Simulation summary

Formula; Symmetry; Method; Static dielectric constant
C2Mg5N10Sn3; R-3m, No. 166; r²SCAN; 16
CaO3V; P21/c, No. 14; r²SCAN+U, with HSE06's ε∞; 60
BaLaO6ScZr; Pmc21, No. 26; r²SCAN; 36
delafossite copper scandium oxide; R-3m, No. 166; r²SCANh; 12